[hybrid DFT (HSE06)] anti-ThCr2Si2-type Gd₂BiO₂, +1.5% [100]/[001] shear strain: density of states within about 0.2 eV of the Fermi level = 0.104 states/eV per atom, spin polarisation near the Fermi level = -1.60 %, largest spin moment on one atom = 6.925 μB
[hybrid DFT (HSE06)] NiCuAl₂ intermetallic in P4/mmm, tetragonal, biaxially strained by +2% in the (001) plane, cell otherwise fixed: density of states within about 0.2 eV of the Fermi level = 0.175 states/eV per atom, mean Fermi velocity = 13.20 10⁵ m/s, energy relative to the unstrained cell = 8.592 meV/atom, mean in-plane stress, positive in tension = 6.013 GPa
[r²SCAN-L] MgPd₃Cu₂ intermetallic in P-3m1, trigonal: density of states within about 0.2 eV of the Fermi level = 0.212 states/eV per atom
[r²SCAN+SOC] Sc₂W intermetallic in I4/mmm, tetragonal, in the unit cell of U₂W: density of states within about 0.2 eV of the Fermi level = 1.228 states/eV per atom, mean Fermi velocity = 2.375 10⁵ m/s
[r²SCAN+rVV10] PdTaF₆ (palladium tantalum fluoride) in C2/m, monoclinic: density of states within about 0.2 eV of the Fermi level = 0.575 states/eV per atom
[mBEEF] MgGdPd₄In₂ intermetallic in R-3m, rhombohedral: density of states within about 0.2 eV of the Fermi level = 0.362 states/eV per atom, spin polarisation near the Fermi level = 3.81 %, largest spin moment on one atom = 6.912 μB
[hybrid DFT (HSE06)] Sr₂IrCd₂ intermetallic in C2/m, monoclinic: density of states within about 0.2 eV of the Fermi level = 0.379 states/eV per atom
[HSE12s] Ag₃Sn₂ intermetallic in C2/m, monoclinic: density of states within about 0.2 eV of the Fermi level = 0.332 states/eV per atom
[DFT (PBEsol)] auric bromide in R-3m, rhombohedral: density of states within about 0.2 eV of the Fermi level = 0.453 states/eV per atom, mean Fermi velocity = 2.446 10⁵ m/s
[DFT (r2SCAN)] YFeC₂ (yttrium iron carbide) in P4/nmm, tetragonal: density of states within about 0.2 eV of the Fermi level = 0.463 states/eV per atom, spin polarisation near the Fermi level = -27.35 %, largest spin moment on one atom = 2.389 μB
[DFT-LDA] Hf₄Ti₂SiGe₃ in Amm2, orthorhombic, uniaxially strained by -1.2% along [100]: density of states within about 0.2 eV of the Fermi level = 0.879 states/eV per atom
[AM05+SOC] MnHg₃Se₄ (manganese mercury selenide) in P-43m, cubic, (111) in-plane biaxial strain of -0.5%: density of states within about 0.2 eV of the Fermi level = 0.051 states/eV per atom, largest spin moment on one atom = 4.124 μB, largest orbital moment on one atom, in size = 0.014 μB
[DFT (r2SCAN)] CaPdIn6 in P4/mmm: density of states within about 0.2 eV of the Fermi level = 0.303 states/eV per atom
[DFT-LDA] Ta₃Re₄Si (tantalum rhenium silicide) in Pmmm, orthorhombic, in the unit cell of V₃Re₄Si: density of states within about 0.2 eV of the Fermi level = 0.462 states/eV per atom
[DFT-LDA] La₂InGa intermetallic in P4/mmm, tetragonal: density of states within about 0.2 eV of the Fermi level = 0.630 states/eV per atom, mean Fermi velocity = 3.223 10⁵ m/s
[optB86b-vdW] MnNi₃Se₂S₂ in Cmm2, orthorhombic, in the unit cell of CoNi₃Se₂S₂: density of states within about 0.2 eV of the Fermi level = 0.587 states/eV per atom
[MS0] Pt₂Te (platinum telluride) in P6₃/mmc, hexagonal: density of states within about 0.2 eV of the Fermi level = 0.429 states/eV per atom
[hybrid DFT (HSE06)] Hf3In2 in R-3m, at 2 GPa: density of states within about 0.2 eV of the Fermi level = 0.612 states/eV per atom
[rVV10] InAlTeO₂ in Cm, monoclinic: density of states within about 0.2 eV of the Fermi level = 0.119 states/eV per atom
[TM] AlB2-type vanadium diboride: density of states within about 0.2 eV of the Fermi level = 0.395 states/eV per atom, mean Fermi velocity = 5.059 10⁵ m/s
[r²SCAN+SOC] Pt3Cu2 in R-3m: density of states within about 0.2 eV of the Fermi level = 0.730 states/eV per atom
[DFT (r2SCAN)] CoPtSi in P4/nmm, -1.5% uniaxial strain along [001]: density of states within about 0.2 eV of the Fermi level = 0.655 states/eV per atom, energy relative to the unstrained cell = 2.184 meV/atom, uniaxial stress, positive in tension = -3.686 GPa
[DFT (r2SCAN)] SrScS₂ (strontium scandium sulfide) in R-3m, rhombohedral, in the unit cell of CaScS₂: density of states within about 0.2 eV of the Fermi level = 0.391 states/eV per atom, mean Fermi velocity = 5.591 10⁵ m/s, shear modulus (Hill average) = 61.07 GPa, Young's modulus (Hill average) = 154.2 GPa, elastic constant C11 = 178.6 GPa, elastic constant C12 = 54.78 GPa
[DFT (PBEsol)] WRu4 in I4/m: density of states within about 0.2 eV of the Fermi level = 1.021 states/eV per atom, shear modulus (Hill average) = 174.4 GPa, Young's modulus (Hill average) = 446.0 GPa, elastic constant C11 = 533.2 GPa, elastic constant C12 = 217.1 GPa, elastic constant C13 = 258.3 GPa